Simulation summary

Fr2Zn2Te3 in C2/m, (010) surface, 4.5 Å film by r2SCAN meta-GGA (remark: doubtful: the cells may differ in a second way, such as a distortion that only some of them made, so their differences needn't come from the stated change) => γ_surf 0.15 J/m²
(10-10) Ti3AsSe3 surface in P63/m, 8.5 Å thin film by DFT (PBEsol) => γ_surf 1.11 J/m²
radium silver tin sulfide (RaAg2SnS4) in I222, (010)-oriented surface, 10.8 Å thin film by PET-MAD-S 1.6 (machine-learned potential) => γ_surf 0.31 J/m²
PdAu3In intermetallic in Cmcm, (110)-oriented surface, 8.0 Å thin film by r2SCAN meta-GGA => γ_surf 1.17 J/m²
Sc8FeCu2 intermetallic in C2/m, (110)-oriented surface, 8.9 Å thin film by HSE06 hybrid DFT (remark: doubtful: it includes the strain energy of another functional's geometry) => γ_surf 1.55 J/m²
scandium aluminum germanide (ScAlGe) in P4/nmm, (100)-oriented surface, 15.4 Å thin film by HSE06 hybrid DFT (remark: doubtful: it includes the strain energy of another functional's geometry) => γ_surf 1.19 J/m²
LiScAuAl intermetallic in F-43m, (110)-oriented surface, 9.0 Å thin film by DFT-LDA (remark: doubtful: it includes the strain energy of another functional's geometry) => γ_surf 1.56 J/m²
CsKC2 in Pnma, (010) surface, 14.6 Å film by SG4 (remark: doubtful: it includes the strain energy of another functional's geometry) => γ_surf 0.22 J/m²
Sr2Pt2InSn3 intermetallic in Cm, (010)-oriented surface, 8.9 Å thin film by r2SCAN meta-GGA => γ_surf 0.88 J/m²
barium magnesium arsenide (Ba3Mg2As4) in C2/m, (010)-oriented surface, 6.8 Å thin film by r2SCAN meta-GGA => γ_surf 0.81 J/m²
palladium platinum germanide (PdPtGe) in I-4m2, (100)-oriented surface, 7.9 Å thin film by HSE06 hybrid DFT (remark: doubtful: it includes the strain energy of another functional's geometry) => γ_surf 1.25 J/m²
zirconium vanadium germanide (ZrVGe) in I4/mmm, (001)-oriented surface, 14.4 Å thin film by r2SCAN+rVV10 => γ_surf 2.03 J/m²